- kesterite ZnAg2SiSe4: r2SCAN+SOC S (undoped, 900 K) -581 μV/K
- MgRhAsO6 (P-31c): PBEsol+U (remark: without LO-TO splitting) top zone-centre optical mode 673 cm⁻¹
- GaFeNiO4 (Imma, #74): r2SCAN+U mean phonon frequency ⟨ω⟩ for Ni atoms 248 cm⁻¹, mean phonon frequency ⟨ω⟩ for Fe atoms 271 cm⁻¹, mean phonon frequency ⟨ω⟩ for Ga atoms 233 cm⁻¹, mean phonon frequency ⟨ω⟩ for O atoms 462 cm⁻¹
- Al2Se3 (Cc, #9), conduction-band electrons: r2SCAN+SOC peak relaxation-time-normalized power factor at 300 K 17 ×10¹⁰ W/(m K² s), peak relaxation-time-normalized power factor at 600 K 41 ×10¹⁰ W/(m K² s), peak relaxation-time-normalized power factor at 900 K 61 ×10¹⁰ W/(m K² s)
- monoclinic Li6PS5I: HSE06 optical permittivity ε_opt 3.72, refr. index 1.93, birefringence δ 0.016, sub-bandgap reflectance 0.101, electronic polarisability 29.7 Å³ per formula unit
- Cr5Sr5O14 (R-3m, #166): r2SCAN+U enthalpy of formation -2.7 eV atom⁻¹
- Ti3HfO8 (P-1, #2): r²SCAN mean phonon frequency ⟨ω⟩ for Hf atoms 167 cm⁻¹, mean phonon frequency ⟨ω⟩ for Ti atoms 308 cm⁻¹, mean phonon frequency ⟨ω⟩ for O atoms 460 cm⁻¹
- Ba2Zn3As2O2 (I4/mmm): r2SCAN+SOC (remark: The undoped crystal's own electrons and holes change the coefficient by 10 μV/K or more up to 10¹⁸ per cm³ at 600 K and up to 10¹⁹ at 900 K, and the second set's often at heavier doping and lower temperature too. Those values, of which some even have their sign reversed, hang on the gap, and on giving electrons and holes the same relaxation time. r2SCAN usually makes a gap too narrow. HSE06 gives these bands a gap of 0.96 eV) undoped thermopower S at 300 K with relaxation time inversely proportional to the DOS -566 μV/K, undoped thermopower S at 600 K with relaxation time inversely proportional to the DOS -405 μV/K, undoped thermopower S at 900 K with relaxation time inversely proportional to the DOS -318 μV/K